DFT results

[transition-state theory on optB88-vdW//r²SCAN+rVV10] amine-functionalized monoclinic HfO2(001) bearing 3.8 bridging NH2 and 3.8 bridging OH groups per square nanometer, reaction N-H* + MoO2Cl2 → N-MoO2Cl* + HCl at a full inhibitor layer of aniline (bound by aniline + NH2* → C6H6N* + NH3; 3.8 per nm²), less one molecule per cell,, at a gas pressure of 10 Pa, in a 1.06 nm² simulation cell (remark: not checked against measurements; an unconfirmed saddle; the slab has a lower form; with estimated vibrations): Arrhenius activation energy of the reaction from the adsorbed state (400 °C) = 0.92 eV, log10 of the rate constant of the reaction from the adsorbed state in s⁻¹ (400 °C) = 6.3, log10 of the reverse rate constant in s⁻¹ (400 °C) = 9.0, log10 of the reaction probability per collision (400 °C) = -2.1